CaAg3Al5 (Cmcm) was studied in r²SCAN, where its optical dielectric constant (real part, 633 nm) equals -7.4 and its ε2 at 633 nm equals 29.

KSrBi (Pnma) was studied in r²SCAN+rVV10, where its Pugh's ductility index (B/G) equals 1.95, its speed of longitudinal sound waves equals 2.72 km/s, its transverse sound velocity equals 1.50 km/s, its average sound speed v_avg equals 1.67 km/s, its Debye temperature (ΘD) equals 144 K and its κph,min equals 0.27 W/mK.

Hf4PdGa3 (Pmm2) was studied in r²SCAN, where its unscreened Drude plasma frequency ħω_p equals 3.29 eV, its smallest principal value of unscreened ħω_p equals 2.08 eV, its lowest-energy plasmon equals 15.39 eV, its plasmonic figure of merit −ε′/ε″ at 633 nm equals 0.14, its solar absorptance at zero transmittance equals 44 % and its VLT (10 nm film) equals 34 %.

Within r²SCAN, the 193Ir Mössbauer spectrum of Zr3CoIr2ZnAl2 (Amm2) is found to have a δIS (Ir, rel. to Ir metal) of 1.92 mm/s.

Mn6RhPt (P4/mmm) was studied in r²SCAN with spin–orbit coupling, where its magnetocrystalline anisotropy constant equals 5.45 MJ/m³, its E_MCA equals 0.64 meV per magnetic atom, its anisotropy field Ba equals 19 T, its magnetic hardness parameter κ equals 3.59, its BH_max limit equals 106 kJ/m³ and its spin-only saturation magnetization μ₀M_s equals 0.73 T.

Within r²SCAN, Sc4GaN2S (P-6m2) is found to have a reflectivity at 450 nm of 37 %, a reflectivity at 550 nm of 40 %, a reflectivity at 633 nm of 38 % and a reflectivity at 650 nm of 38 %.

CaLaNi2Sb2 (P63/mmc) was studied in r²SCAN, where its unscreened Drude plasma frequency ħω_p equals 3.22 eV, its smallest principal value of unscreened ħω_p equals 1.22 eV, its lowest-energy plasmon equals 13.07 eV, its plasmonic figure of merit −ε′/ε″ at 633 nm equals 0.01, its solar absorptance at zero transmittance equals 54 % and its VLT (10 nm film) equals 44 %.

Within r²SCAN, Y2Ru3Pd (R-3m) is found to have an ε2 at 0.5 eV excluding the intraband (Drude) term of 54, an ε2 at 0.75 eV excluding the intraband (Drude) term of 53, an ε2 at 1 eV excluding the intraband (Drude) term of 63, an ε2 at 1.25 eV excluding the intraband (Drude) term of 65, an ε2 at 1.5 eV excluding the intraband (Drude) term of 51 and an ε2 at 2 eV excluding the intraband (Drude) term of 33.

Within r²SCAN, ScMg4 (R-3m) is found to have a shortest Mg–Mg distance of 3.19 Å and a shortest Sc–Sc distance of 3.19 Å.

LaInO3 (P21/m) was studied in r²SCAN, where its electron m* at 8° relative to the c axis equals 0.47 mₑ, its electron effective mass along [010] equals 0.48 mₑ and its electron effective mass at 8° from the normal to the bc plane equals 0.53 mₑ.

Hf2Pt9Ag (P4/mmm) was studied in r²SCAN, where its mean Bader basin volume V_Bader of Hf equals 11.2 Å^3, its mean Bader basin volume V_Bader of Pt equals 17.2 Å^3 and its mean Bader basin volume V_Bader of Ag equals 13.9 Å^3.

Within r²SCAN+rVV10, C6H12N2O7P2 (P-1) is found to have an effective mass mn* for electrons 5° away from [1−10] of 6.5 mₑ and an effective mass mn* for electrons 5° away from [110] of 16 mₑ.

Within r²SCAN+rVV10 shifted to the HSE06 gap, C14H16O3 (P21/m) is found to have a refractive index at 589 nm for light polarized along b of 1.56, a refractive index (589 nm, nearly ⊥ bc plane) of 1.82 and a n (λ = 589 nm, E at 10° to c) of 2.43.

Within r²SCAN shifted to the HSE06 gap, LiCuInF6 (P42nm) is found to have a n∞ of 1.47, a high-frequency dielectric constant ε∞ of 2.16, a refractive index at 589 nm of 1.48, a Δn(λ → ∞) of 0.006, a Δn(589 nm) of 0.006 and an Abbe number of 85.

Within r²SCAN, PbGa2O5 (Cmcm) is found to have a hole effective mass along c of 0.54 mₑ, a m*h,b of 5.1 mₑ and an a-axis hole effective mass of 8.7 mₑ.

PbBiO2(NO3) (Cm) was studied in r²SCAN+rVV10, where its density of states effective mass of holes equals 2.9 mₑ, its effective density of states in the valence band at room temperature equals 1.3e+20 cm⁻³ and its valence-band separation Ev1 − Ev2 equals 0.83 eV.

Pt5Zn2Ge (Pbam) was studied in r²SCAN, where its ε2 at 0.5 eV excluding the intraband (Drude) term equals 31, its ε2 at 0.75 eV excluding the intraband (Drude) term equals 45, its ε2 at 1 eV excluding the intraband (Drude) term equals 54, its ε2 at 1.25 eV excluding the intraband (Drude) term equals 54, its ε2 at 1.5 eV excluding the intraband (Drude) term equals 58 and its ε2 at 2 eV excluding the intraband (Drude) term equals 25.

Within r²SCAN+rVV10, K4MgBr6 (R-3c) is found to have a mh (∥ ab) of 8.1 mₑ and a hole effective mass along c of 18 mₑ.

Within r²SCAN+rVV10, ZrVTe4 (P2/m) is found to have an electronic DOS at the Fermi energy of 0.36 per eV per atom.

Within r²SCAN+rVV10, BaSrZn2Bi4 (I4mm) is found to have a Ba 5d partial density of states at the Fermi level per eV per Ba atom of 0.21, a Sr 4d partial density of states at the Fermi level per eV per Sr atom of 0.16, a Zn 3d partial density of states at the Fermi level per eV per Zn atom of 0.001, a Bi 6s partial density of states at the Fermi level per eV per Bi atom of 0.005 and a Bi 6p partial density of states at the Fermi level per eV per Bi atom of 0.17.

Within r²SCAN, Ca6Ag5Sn (Immm) is found to have a bulk modulus B of 41 GPa.

MgMoF5 (C2/c) was studied in r²SCAN+U, where its mean atoms-in-molecules (AIM) charge on Mg equals 1.81 e, its mean atoms-in-molecules (AIM) charge on Mo equals 2.21 e and its mean atoms-in-molecules (AIM) charge on F equals -0.80 e.

Within r²SCAN, MnRhGe (P-62m) is found to have an ε2 at 3 eV excluding the intraband (Drude) term of 19 and an ε2 at 5 eV excluding the intraband (Drude) term of 8.1.

Ba8Pt3Cu (R-3m) was studied in r²SCAN+rVV10, where its single-crystal elastic constant C11 equals 32.0 GPa, its single-crystal elastic constant C12 equals 12.4 GPa, its single-crystal elastic constant C13 equals 8.6 GPa, its single-crystal elastic constant C33 equals 16.4 GPa, its single-crystal elastic constant C44 equals 3.9 GPa and its single-crystal elastic constant C14 equals 1.6 GPa.

Within r²SCAN+rVV10 shifted to the HSE06 gap, C28H26Cl6N4Pt (P-1) is found to have a threshold energy for direct absorption of 1 per micrometer of 3.36 eV, a calculated blueshift of the absorption onset from the bandgap of 0.15 eV, a threshold energy for direct absorption of 10 per micrometer of 3.69 eV, an α_dir(589 nm) of 0.00 per μm and an ideal solar cell efficiency for a 0.5 μm thick absorber with direct absorption only of 2.2 %.

C13H16O4S2 (P21) was studied in r²SCAN+rVV10, where its m*h,b equals 6.5 mₑ, its mh* (19° from a) equals 14 mₑ and its valence-band hole effective mass at an angle of 19° to the reciprocal axis c* equals 26 mₑ.

HfSe3 (P21/m) was studied in r²SCAN+rVV10, where its mean Bader basin volume V_Bader of Hf equals 12.9 Å^3 and its mean Bader basin volume V_Bader of Se equals 27.2 Å^3.

Within r²SCAN+rVV10, BaAuSe3 (P21/m) (remark: elastically unstable) is found to have a mass per unit volume of 6.22 g/cm³.

La2ZnTi2O8 (P-4m2) was studied in r²SCAN shifted to the HSE06 gap, where its n∞ equals 2.09, its high-frequency dielectric constant ε∞ equals 4.38, its refractive index at 589 nm equals 2.15, its Δn(λ → ∞) equals 0.018, its Δn(589 nm) equals 0.013 and its Abbe number equals 29.

CsCuZnTe2 (Cmme) was studied in r²SCAN with spin–orbit coupling, where its magnitude of the valence-band spin splitting equals 0.00 meV, its k-linear spin-splitting coefficient of the valence band equals 0.00 eV Å, its spin-splitting energy ΔE (CB) equals 0.00 meV and its spin-splitting coefficient αCB equals 0.00 eV Å.

Within r²SCAN+rVV10, C2H2AgN7O4 (P212121) is found to have a density of states effective mass of holes of 7.3 mₑ, an effective density of states in the valence band at room temperature of 5e+20 cm⁻³ and a valence-band separation Ev1 − Ev2 of 0.00 eV.

Within r²SCAN, Sr3Al4O9 (P-1) is found to have a valence-band separation Ev1 − Ev2 of 0.00 eV.